First-principles data

boron nitride [F-43m, No. 216], boron self-interstitial (B_i), charge -1, Cs but nearly C2v symmetry, atom: the defect's B, with 1 N and 2 B as neighbours | DFT-r2SCAN | ωE (stiffest axis, all other atoms clamped) 1323 cm⁻¹ | second-highest vibrational wavenumber from the single-atom partial Hessian (all other atoms frozen) 1164 cm⁻¹ | Einstein-oscillator wavenumber ν̃_E for one atom vibrating along its axis of smallest force constant in an otherwise rigid lattice 617 cm⁻¹
wurtzite aluminium nitride, defect pair of a boron substitutional on aluminum and a magnesium substitutional on aluminum (B_Al–Mg_Al), charge -1, C1 symmetry, atom: the defect's B, with 4 N as neighbours | PBEsol at r²SCAN's lattice | ωE (stiffest axis, all other atoms clamped) 706 cm⁻¹
diamond cubic elemental silicon, defect pair of a substitutional platinum impurity and the lithium interstitial (Pt_Si–Li_i), charge +1, C3v symmetry, atom: the defect's Li, with 9 Si and 1 Pt as neighbours | DFT-r2SCAN (remark: the ground state's spin is unsure) | ωE (stiffest axis, all other atoms clamped) 431 cm⁻¹ | second-highest vibrational wavenumber from the single-atom partial Hessian (all other atoms frozen) 411 cm⁻¹ | Einstein-oscillator wavenumber ν̃_E for one atom vibrating along its axis of smallest force constant in an otherwise rigid lattice 410 cm⁻¹ | ωE (stiffest axis, all other atoms clamped, 64-site cell, 1 k-point) 426 cm⁻¹
ferroelectric orthorhombic hafnium dioxide, defect pair of a carbon substitutional on oxygen and a titanium substitutional on hafnium (C_O–Ti_Hf), charge +2, at a 3-fold site of O, C1 symmetry, atom: the defect's C, with 2 O, 1 Ti and 1 Hf as neighbours | DFT-r2SCAN | ωE (stiffest axis, all other atoms clamped) 853 cm⁻¹ | second-highest vibrational wavenumber from the single-atom partial Hessian (all other atoms frozen) 608 cm⁻¹ | Einstein-oscillator wavenumber ν̃_E for one atom vibrating along its axis of smallest force constant in an otherwise rigid lattice 599 cm⁻¹